Simulation summary

Q: What does HSE06 ΔSCF on r2SCAN+rVV10 geometries give for an N atom (in C3H8HfN; bonded to 2 C and Hf) of the adsorbed product of the step O-H* + (O)2Hf(NEtMe)2* → (O)3Hf(NEtMe)* + HNEtMe (earlier: Hf(NEtMe)4 binds at O-H and loses NEtMe as HNEtMe, then the grafted group loses NEtMe as HNEtMe to another O-H) on hydroxylated α-Al2O3(0001) (15.3 bridging OH/nm²) (adsorbate coverage of 0.73 per nm²) (remark: its lab check passed, but had no case like this; the product may have lower forms)?
A: The N 1s binding energy (referenced to the vacuum level of the adsorbate-free surface, calibrated to one measured line) is 401.70 eV.

Task: estimate the r2SCAN ΔSCF on r2SCAN+rVV10 geometries result for an N atom (in C6H18HfN3; bonded to 2 C and Hf, and to Hf of the surface; one of 2 alike) of reacted Hf(NMe2)4 (split into C6H18HfN3 (on Hf and O) and C2H7N (with H from the slab, with no bond to the surface)) on hydroxylated m-HfO2(-111) with terminal and bridging OH coverages of 2.3 and 2.3 nm⁻² (adsorbate coverage of 0.76 per nm²) (remark: its lab check passed, but had no case like this; other products may be lower).
Answer: N 1s binding energy (referenced to the vacuum level of the adsorbate-free surface, calibrated to one measured line) 403.06 eV

Task: estimate the PBEsol ΔSCF on r2SCAN+rVV10 geometries result for an N atom (bonded to H, and to 3 Cu of the surface) of intact adsorbed NH on bare (111)-oriented copper surface (adsorbate coverage of 1.14 per nm²).
Answer: N 1s BE (vs. EF, one-point calibration to experiment) 396.64 eV

Task: estimate the r2SCAN ΔSCF on r2SCAN+rVV10 geometries result for an N atom (in a molecule with no bond to the surface; bonded to 2 C) of intact adsorbed imidazole on CH3-functionalized a-SiO2 with 4.1 Si-CH3 sites per nm² (adsorbate coverage of 0.69 per nm²) (remark: its lab check passed, but had no case like this; one small patch, and a learned potential made the glass).
Answer: N 1s binding energy (referenced to the vacuum level of the adsorbate-free surface, calibrated to one measured line) 403.03 eV

Task: estimate the PBEsol ΔSCF on r2SCAN+rVV10 geometries result for an N atom (bonded to H, C and N) of intact adsorbed benzotriazole on bare TiN(100) (coverage 0.86 per nm²) (remark: its lab check passed, but had no case like this).
Answer: N 1s BE (vs. EF, one-point calibration to experiment) 401.25 eV and EB(N 1s) − EB(substrate N 1s) 3.82 eV

Q: What does r2SCAN ΔSCF on r2SCAN+rVV10 geometries give for a surface N atom (bonded to H and Si, and to Hf of the adsorbate; accepting an H bond from N, donating an H bond to N; 0.1 Å above the adsorbate-free surface's top heavy atom) beside the adsorbed product of the step N-Hf(C5H5)(NMe2)2* + N2H4 → N-Hf(C5H5)(NMe2)(NHNH2)* + HNMe2 (earlier: HfCp(NMe2)3 binds at N-H and loses NMe2 as HNMe2) on β-Si3N4(0001) (6.0 NH2/nm², 6.0 NH/nm²) (adsorbate coverage of 0.67 per nm²) (remark: its lab check passed, but had no case like this; the product may have lower forms)?
A: The N 1s binding energy (referenced to the vacuum level of the adsorbate-free surface, calibrated to one measured line) is 400.34 eV, the EB(N 1s) − EB(substrate N 1s) is -0.08 eV, the N 1s BE shift from the substrate line (initial-state part only) is -0.06 eV and the final-state component of the N 1s CLS (referenced to the substrate line) is -0.02 eV.

Q: What does LAK ΔSCF on r2SCAN geometries give for an N atom (bonded to 1 N at 1.35 Å and 3 Ti at 2.01 to 2.06 Å; 2.7 Å from the defect's centre; in the electrode's outer plane) at interstitial O (2.4 Å into the electrode from the electrode's outer plane) in a stack of m-phase ZrO2(010) film between TiN(001) contacts with 5.5 added oxygen atoms per square nanometer (remark: atoms' shifts narrowly missed their lab check; one small model of the interface; includes a wider rearrangement of the stack; atoms move off their sites)?
A: The N 1s BE (vs. EF, calibrated to one measured line) is 397.34 eV and the shift in the nitrogen 1s binding energy from its average in the interior of the electrode in the structure without the defect is 0.22 eV.

Q: What does r2SCAN ΔSCF on r2SCAN+rVV10 geometries give for an N atom (bonded to H and 2 C, and to W of the surface) of intact adsorbed pyrrole on bare (110)-oriented tungsten surface (adsorbate coverage of 0.88 per nm²) (remark: its lab check passed, but had no case like this)?
A: The N 1s BE (vs. EF, one-point calibration to experiment) is 399.84 eV.

Q: What does r2SCAN ΔSCF give for an N atom (bonded to 5 Ti at 2.08 to 2.19 Å; 2.9 Å from the defect's centre; in the electrode's outer plane) at F on N's site (in the electrode's outer plane) in a stack of m-phase HfO2(010) film between TiN(001) contacts with 3.7 added oxygen atoms per square nanometer (remark: atoms' shifts narrowly missed their lab check; one small model of the interface)?
A: The N 1s BE (vs. EF, calibrated to one measured line) is 396.41 eV and the shift in the nitrogen 1s binding energy from its average in the interior of the electrode in the structure without the defect is -0.75 eV.

Task: estimate the r2SCAN ΔSCF on r2SCAN+rVV10 geometries result for an N atom (bonded to 2 C and Ta; one of 2 alike) of intact adsorbed Ta(NMe2)5 on bare Mo(110) (coverage 0.89 per nm²) (remark: its lab check passed, but had no case like this; partly dissociated, with a bond stretched by over 18%; at best metastable, as a reacted form is lower; the hole is probably overscreened in this small cell; a charge-transfer final state, so the main line may lie higher).
Answer: N 1s BE (vs. EF, one-point calibration to experiment) 397.97 eV

Task: estimate the r2SCAN ΔSCF on r2SCAN+rVV10 geometries result for an N atom (in C6H16HfN2; bonded to 2 C and Hf; one of 2 alike) of the adsorbed product of the step O-H* + O-Hf(NEtMe)3* → (O)2Hf(NEtMe)2* + HNEtMe (earlier: Hf(NEtMe)4 binds at O-H and loses NEtMe as HNEtMe) on Si(100)-(2×1), with one OH and one H on each dimer, and every OH on the same side of the row (coverage 0.85 per nm²) (remark: its lab check passed, but had no case like this; the product may have lower forms).
Answer: N 1s binding energy (referenced to the vacuum level of the adsorbate-free surface, calibrated to one measured line) 402.30 eV

Task: estimate the PBEsol ΔSCF on r2SCAN geometries result for an N atom (bonded to 1 Al at 1.76 Å and 4 Ta at 2.13 to 2.33 Å; 0.7 Å outside the electrode's outer plane) in a stack of TaN(001)–amorphous Al2O3–TaN(001) junction (remark: atoms' shifts narrowly missed their lab check; one small model of the interface; the stack has a lower, rebuilt form).
Answer: N 1s BE (vs. EF, calibrated to one measured line) 397.92 eV, N 1s core-level shift (CLS) with respect to the mean line inside the electrode -0.34 eV, initial-state contribution to the N 1s core-level shift relative to the mean line inside the electrode -0.61 eV and N 1s BE shift due to final-state effects, relative to the mean BE inside the electrode 0.27 eV

Task: estimate the r2SCAN ΔSCF on r2SCAN+rVV10 geometries result for a surface N atom (bonded to 3 Al, and to Ga of the adsorbate; 0.1 Å above the adsorbate-free surface's top heavy atom) beside intact adsorbed GaMe3 on bare AlN(10-10) (coverage 1.08 per nm²) (remark: its lab check passed, but had no case like this; partly dissociated, with a bond stretched by over 18%; at best metastable, as a reacted form is lower).
Answer: N 1s binding energy (referenced to the vacuum level of the adsorbate-free surface, calibrated to one measured line) 401.54 eV, EB(N 1s) − EB(substrate N 1s) 0.43 eV, N 1s BE shift from the substrate line (initial-state part only) 0.47 eV and final-state component of the N 1s CLS (referenced to the substrate line) -0.04 eV

Task: estimate the PBEsol ΔSCF on r2SCAN+rVV10 geometries result for an N atom (bonded to N, and to Ni of the surface) of intact adsorbed N2 on bare (010) surface of NiSi (space group Pnma, b < a and b < c) (adsorbate coverage of 0.89 per nm²) (remark: its lab check passed, but had no case like this; the thin slab distorts; the surface is metastable, as it has a lower form).
Answer: N 1s BE (vs. EF, one-point calibration to experiment) 400.64 eV

Q: What does PBEsol ΔSCF on r2SCAN+rVV10 geometries give for an N atom (in C6H14NSi; bonded to 2 C and Si) of reacted SiH3(NiPr2) (split into C6H14NSi (on Rh) and 3 × H (on Rh)) on bare Rh(111) (coverage 1.01 per nm²) (remark: its lab check passed, but had no case like this; other products may be lower)?
A: The N 1s BE (vs. EF, one-point calibration to experiment) is 397.98 eV.

Task: estimate the RPBE ΔSCF on r2SCAN+rVV10 geometries result for an N atom (bonded to 2 H and N, and to Ru of the surface; one of 2 alike) of intact adsorbed N2H4 on bare (0001)-oriented ruthenium surface (adsorbate coverage of 0.99 per nm²).
Answer: N 1s BE (vs. EF, one-point calibration to experiment) 400.97 eV

Task: estimate the RPBE ΔSCF on r2SCAN+rVV10 geometries result for an N atom (bonded to 2 C and Ti; one of 2 alike) of intact adsorbed Ti(NMe2)4 on bare NiAl(110) (coverage 1.08 per nm²) (remark: its lab check passed, but had no case like this; the hole is probably overscreened in this small cell).
Answer: N 1s BE (vs. EF, one-point calibration to experiment) 398.22 eV

Task: estimate the r2SCAN ΔSCF on r2SCAN+rVV10 geometries result for an N atom (bonded to 2 C and Si) of intact adsorbed SiH3(NiPr2) on bare RuAl(110) surface (adsorbate coverage of 1.00 per nm²) (remark: its lab check passed, but had no case like this; at best metastable, as a reacted form is lower).
Answer: N 1s BE (vs. EF, one-point calibration to experiment) 398.43 eV

Q: What does PBEsol ΔSCF on r2SCAN+rVV10 geometries give for an N atom (bonded to 2 C and Si) of gaseous (dimethylamino)silane (SiH3(NMe2)) (isolated molecule)?
A: The N 1s core-electron binding energy (CEBE) relative to vacuum after calibration to a single measured line is 404.51 eV and the EB(N 1s) − EB(N 1s of N bonded to 3 H in gas-phase NH3) is -1.01 eV.

Q: What does r2SCAN ΔSCF on r2SCAN+rVV10 geometries give for an N atom (bonded to 2 C and Sb; one of 3 alike) of gaseous tris(dimethylamido)antimony (Sb(NMe2)3) (molecule in vacuo) (remark: its lab check passed, but lacked some of these elements)?
A: The N 1s core-electron binding energy (CEBE) relative to vacuum after calibration to a single measured line is 403.30 eV, the EB(N 1s) − EB(N 1s of N bonded to 3 H in gas-phase NH3) is -2.22 eV, the initial-state contribution to the nitrogen 1s chemical shift from nitrogen with 3 bonded hydrogen neighbours in NH3 vapour is 0.11 eV and the final-state relaxation contribution to the N 1s chemical shift from nitrogen bonded to 3 hydrogen atoms in the free NH3 molecule is -2.33 eV.

Q: What does RPBE ΔSCF on r2SCAN+rVV10 geometries give for an N atom (in C6H19N3Si; bonded to 2 C and Si) of reacted SiH(NMe2)3 (rearranged) on (2×2) phase of fcc-site O on Ir(111) at 1/4 ML coverage (adsorbate coverage of 0.98 per nm²) (remark: its lab check passed, but had no case like this; other products may be lower; the hole is probably overscreened in this small cell)?
A: The N 1s BE (vs. EF, one-point calibration to experiment) is 399.54 eV.

Task: estimate the PBEsol ΔSCF on HSE06 geometries result for the mean line of the regular N atoms inside the amorphous Si3N4 in a stack of Si(111)–Si3N4 interface (remark: one small model of the interface).
Answer: XPS binding energy of N 1s from the silicon valence-band edge, calibrated to a single measured peak 397.74 eV

Task: estimate the PBEsol ΔSCF on r2SCAN geometries result for an N atom (bonded to 5 Ti at 2.07 to 2.20 Å; in the electrode's outer plane) in a stack of TiN(001)/a-Al2O3/TiN(001) MIM structure with 5.2 added oxygen atoms per nm² (remark: atoms' shifts narrowly missed their lab check; one small model of the interface; the stack has a lower, rebuilt form).
Answer: N 1s BE (vs. EF, calibrated to one measured line) 396.69 eV, N 1s core-level shift (CLS) with respect to the mean line inside the electrode -0.81 eV, initial-state contribution to the N 1s core-level shift relative to the mean line inside the electrode -0.73 eV and N 1s BE shift due to final-state effects, relative to the mean BE inside the electrode -0.08 eV

Q: What does PBEsol ΔSCF on r2SCAN+rVV10 geometries give for an N atom (in C5H16NSi, which has no bond to the surface; bonded to H, 2 C and Si; donating an H bond to O) of reacted SiMe3(NMe2) (turned into C5H16NSi (with H from the slab, with no bond to the surface)) on hydroxyl-covered anatase TiO2(001) with a terminal OH density of 4.7 × 10¹⁴ cm⁻² (adsorbate coverage of 0.78 per nm²) (remark: its lab check passed, but had no case like this; the real surface's full reconstruction is left out; other products may be lower)?
A: The N 1s binding energy (referenced to the vacuum level of the adsorbate-free surface, calibrated to one measured line) is 406.63 eV.

Q: What does RPBE ΔSCF on r2SCAN+rVV10 geometries give for an N atom (bonded to C and N, and to Ti of the surface) of intact adsorbed benzotriazole on clean C54-TiSi2(001) slab (adsorbate coverage of 0.64 per nm²) (remark: its lab check passed, but had no case like this; the thin slab distorts; the surface is metastable, as it has a lower form)?
A: The N 1s BE (vs. EF, one-point calibration to experiment) is 399.02 eV.

Q: What does PBEsol ΔSCF on r2SCAN+rVV10 geometries give for an N atom (in C6H18HfN3; bonded to 2 C and Hf; accepting an H bond from O; one of 3 alike) of the adsorbed product of the step O-H* + Hf(NMe2)4 → O-Hf(NMe2)3* + HNMe2 on GaAs(110) with coadsorbed OH and H, one on each first-layer Ga and As atom, respectively (adsorbate coverage of 0.74 per nm²) (remark: its lab check passed, but had no case like this; the surface is metastable, as it has a lower form; the product may have lower forms)?
A: The N 1s binding energy (referenced to the vacuum level of the adsorbate-free surface, calibrated to one measured line) is 402.55 eV.